First-principles data

Within r2SCAN, substitutional S on Cu sites at the (101)[010] symmetric tilt grain boundary of θ-phase CuAl2 (one solute atom per 0.92 nm²) (remark: not checked against measurements; a lower structure of the clean boundary exists; the solute relaxes over 1 Å off that site) is found to have a segregation energy at the most stable site, relative to a substitutional site in bulk CuAl2 (negative = favorable segregation) of -0.55 eV. Cl substituting for Cu at the coincidence interface of Al-terminated θ-CuAl2(001) with two sheets of graphene (one solute atom per 1.08 nm², matched at 3:20 surface cells, rotated by 15°, graphene strained by 3.5% and -0.4%) was studied in rev-vdW-DF2 (remark: not checked against measurements; an idealized interface, with no sites tried inside the graphene; the solute relaxes over 1 Å off that site), where its segregation energy at the most stable site, relative to a substitutional site in bulk CuAl2 (negative = favorable segregation) equals -2.13 eV.